DFT results

When an O atom (bonded to 1 Ga and 3 Zn at 1.88 to 2.14 Å) in amorphous InGaZnO4 of low density (5.24 g/cm³) (defect-free, quenched sample 8) is calculated with LAK on r²SCAN geometries (remark: such values missed their lab check; a learned potential made the glass), the C_Q(¹⁷O) is 1.90 MHz. When the reaction O-MoCl4* + AlHMe2 → O-MoHCl3* + AlMe2Cl (ligand swap with a co-reactant; following O-H* + MoCl5 → O-MoCl4* + HCl; the grafted Mo is bonded to one O of the surface) on alpha-cristobalite SiO2 (101) surface, single silanol coverage 4.9 /nm² (in-plane supercell area 1.63 nm²) is calculated with transition-state theory on HSE06-D3(BJ)//r²SCAN+rVV10 (remark: not checked against measurements; a lower path may exist; the products lie above the transition state), the lg(k/s⁻¹), adsorbed state → TS, at 100 °C is 11.7, the lg(k/s⁻¹), adsorbed state → TS, at 200 °C is 11.8, the lg(k/s⁻¹), adsorbed state → TS, at 300 °C is 11.9 and the lg(k/s⁻¹), adsorbed state → TS, at 400 °C is 12.0.